Simulation summary

## SrNi<sub>2</sub>Ge (strontium nickel germanide) in P6<sub>3</sub>/mmc
r2SCAN results
ρλ product along the least favorable axis: 88.1 ×10⁻¹⁶ Ω m²

## NbRu2P12 in C2/c
r2SCAN results
ρλ product along the least favorable axis: 80.5 ×10⁻¹⁶ Ω m²

## SrPd<sub>6</sub>SiAs<sub>3</sub> in P-6m2
r2SCAN results
ρλ product along the least favorable axis: 19.1 ×10⁻¹⁶ Ω m²

## Ta-Ni-Al compound Ta<sub>4</sub>NiAl in P4/mcc
r2SCAN results
ρλ product along the least favorable axis: 28.3 ×10⁻¹⁶ Ω m²

## Cu-Au-Al compound Cu<sub>2</sub>Au<sub>3</sub>Al in Cmmm
r2SCAN results
ρλ product along the least favorable axis: 10.1 ×10⁻¹⁶ Ω m²

## Ag3Zn4 in I4/mmm
r2SCAN results
ρλ product along the least favorable axis: 9.37 ×10⁻¹⁶ Ω m²

## Zr-Ni-Pd-Zn compound Zr<sub>3</sub>NiPd<sub>2</sub>Zn<sub>3</sub> in P-62m
r2SCAN results
ρλ product along the least favorable axis: 19.1 ×10⁻¹⁶ Ω m²

## Sc-In-Al compound ScInAl in P-6m2
r2SCAN results
ρλ product along the least favorable axis: 23.9 ×10⁻¹⁶ Ω m²

## CoNi4Zn in P4/mmm
r2SCAN results
ρλ product along the least favorable axis: 24.8 ×10⁻¹⁶ Ω m²

## Pd2RhSe6 in C2/m
r2SCAN+rVV10 results
ρλ product along the least favorable axis: 122 ×10⁻¹⁶ Ω m²

## La8In3Ga in Cmc21
r2SCAN results
ρλ product along the least favorable axis: 45.7 ×10⁻¹⁶ Ω m²

## Ni-Rh-Zn compound NiRh<sub>2</sub>Zn<sub>8</sub> in Immm
r2SCAN results
ρλ product along the least favorable axis: 24.0 ×10⁻¹⁶ Ω m²

## Mg-Au-Sn compound MgAu<sub>2</sub>Sn in Pm
r2SCAN results
ρλ product along the least favorable axis: 13.5 ×10⁻¹⁶ Ω m²

## Sc-Zn-In compound Sc<sub>12</sub>ZnIn<sub>3</sub> in P4/mmm
r2SCAN results
ρλ product along the least favorable axis: 33.5 ×10⁻¹⁶ Ω m²
transport spin polarization: 31 %

## MgNi<sub>3</sub>B<sub>2</sub> (magnesium nickel boride) in P6<sub>4</sub>22
r2SCAN results
ρλ product along the least favorable axis: 57.0 ×10⁻¹⁶ Ω m²

## CaY2Pd2 in P4/mbm
r2SCAN results
ρλ product along the least favorable axis: 18.7 ×10⁻¹⁶ Ω m²

## CaYMgZn in P4mm
r2SCAN results
ρλ product along the least favorable axis: 16.8 ×10⁻¹⁶ Ω m²
transport spin polarization: -12 %

## CaAgSi2 in Pnma
r2SCAN results
ρλ product along the least favorable axis: 44.4 ×10⁻¹⁶ Ω m²

## CuFeS<sub>4</sub> (copper iron sulfide) in P2/m
r2SCAN results
ρλ product along the least favorable axis: 35.1 ×10⁻¹⁶ Ω m²
transport spin polarization: -15 %

## Mg-Cu-Au compound Mg<sub>4</sub>CuAu<sub>2</sub> in R-3m
r2SCAN results
ρλ product along the least favorable axis: 18.6 ×10⁻¹⁶ Ω m²

## CuPt2RhO6 in Cmmm
r2SCAN+U results
ρλ product along the least favorable axis: 57.5 ×10⁻¹⁶ Ω m²
transport spin polarization: -13 %

## Y-Sc-Ag compound YSc<sub>2</sub>Ag<sub>2</sub> in Cmcm
r2SCAN results
ρλ product along the least favorable axis: 22.7 ×10⁻¹⁶ Ω m²

## Hf6MoSb2 in P-62m
r2SCAN results
ρλ product along the least favorable axis: 48.8 ×10⁻¹⁶ Ω m²

## ZrTiC<sub>2</sub> (zirconium titanium carbide) in R-3m
r2SCAN results
ρλ product along the least favorable axis: 28.0 ×10⁻¹⁶ Ω m²

## Sc<sub>2</sub>Nb<sub>4</sub>Zn<sub>3</sub>C<sub>3</sub> (scandium niobium zinc carbide) in C2/c
r2SCAN results
ρλ product along the least favorable axis: 35.7 ×10⁻¹⁶ Ω m²

## Ba-Cu-Zn-Sn compound Ba<sub>2</sub>CuZn<sub>3</sub>Sn<sub>4</sub> in P-4m2
r2SCAN results
ρλ product along the least favorable axis: 40.6 ×10⁻¹⁶ Ω m²

## Mg-Pd-Al compound Mg<sub>5</sub>Pd<sub>4</sub>Al<sub>4</sub> in I4/m
r2SCAN results
ρλ product along the least favorable axis: 28.4 ×10⁻¹⁶ Ω m²

## Y-Zn-In-Al compound Y<sub>4</sub>ZnInAl<sub>2</sub> in R-3m
r2SCAN results
ρλ product along the least favorable axis: 29.5 ×10⁻¹⁶ Ω m²

## Mg-Ti-Pt compound MgTi<sub>2</sub>Pt<sub>2</sub> in P4/mbm
r2SCAN results
ρλ product along the least favorable axis: 35.3 ×10⁻¹⁶ Ω m²

## Rh6CuZn in C2/m
r2SCAN results
ρλ product along the least favorable axis: 12.5 ×10⁻¹⁶ Ω m²

## Mg-Fe-Rh compound Mg<sub>5</sub>FeRh<sub>6</sub> in Immm
r2SCAN results
ρλ product along the least favorable axis: 13.8 ×10⁻¹⁶ Ω m²

## Rh-Hf-Ga compound Rh<sub>2</sub>HfGa in P4/mmm
r2SCAN results
ρλ product along the least favorable axis: 30.0 ×10⁻¹⁶ Ω m²